First-principles data

Formula	Symmetry	Case	measured	Method	Remark	Surface energy per unit area [J/m^2]
Tl2WBr6	I4/m	(101) surface, 5.9 Å film	-	BEEF-vdW	doubtful: it includes the strain energy of another functional's geometry	0.11
RbSbTe2(11-20) surface	R3m, No. 160	6.7-Å-thick slab	-	DFT (PBEsol)	-	0.35
Mg6AgAl	I4/mmm	(100) surface, 4.5 Å film	-	EAM (force field)	-	0.55
B5PAs3Sb(11-20) surface	R3m, No. 160	6.8-Å-thick slab	-	r2SCAN meta-GGA	-	1.37
Ag-Al compound Ag4Al3	C2/m, No. 12	(110) facet, 8.3-Å-thick slab	-	r2SCAN meta-GGA	-	1.02
carborundum (SiC)	Amm2, No. 38	(010) facet, 12.6-Å-thick slab	SiC (phase not stated): mean surface energy 2.8 J/m² (ceramic)	Tersoff (force field)	doubtful: the reference from which the result counts may be unsound	0.66
GdAuSn	P63mc	(10-10) surface, 4.0 Å film	-	DFT (PBEsol)	-	1.29
Hf-Zr compound Hf2Zr7	P-62m, No. 189	(10-10) facet, 14.9-Å-thick slab	-	DFT (PBEsol)	-	1.83
Sr-Mg-Pt-Sn compound SrMgPt2Sn	I-4m2, No. 119	(100) facet, 6.5-Å-thick slab	-	r2SCAN+D3(BJ)+SOC	-	1.27
ordered In0.8Al0.2P0.4As0.6(010) surface	Cm, No. 8	4.2-Å-thick slab	-	PET-OMAD-S (machine-learned potential)	-	0.55
francium rubidium lutetium fluoride Fr2RbLuF6	Fm-3m, No. 225	(110) facet, 6.8-Å-thick slab	-	PET-MAD-S 1.6 (machine-learned potential)	-	0.29
ordered HgS0.5Te0.5(110) surface	I-42d, No. 122	8.8-Å-thick slab	-	DFT (PBEsol)	-	0.19